SnSi2Ge2 in Cm by HSEsol → calculated E_gap 0.7 eV
PbSi3GeC5 in R3m, #160 by PET-OMat-S (machine-learned potential) → modulus of rigidity (Hill average) 126.5 GPa, Young's modulus E in the Hill approximation 301.4 GPa, C11 349.9 GPa, C12 70.24 GPa, C13 54.56 GPa, C33 406.7 GPa
Ge2SeTe in P21/m, sheet, 1 layer by r2SCAN+rVV10 → formation energy per atom 0.0 eV atom⁻¹
Bi2Br3I3 in Cm, sheet, 2 layers by PBE+D3(BJ) → m_h* (harmonic average over directions) 1.661 m₀
Mg2SnSiN4 in I-4, neutral Mg-on-Si antisite, 40-atom cell, from the pure elements by PET-OMat-S (machine-learned potential) → E_form 5.4 eV
Pd3Li3Al2 in Pmm2 by PBE → a 4.263 Å, lattice parameter b 5.628 Å, lattice parameter c 4.792 Å
α-ThSi2-type SrSi2, (110) facet, 6.2 Å film by PBEsol+D3 → work function 3.4 eV
MoRu2Al in Fm-3m, Ta substituting for Mo, 1 in 8 by PET-OMat-S (machine-learned potential) → substitution energy E_sub -1.7 eV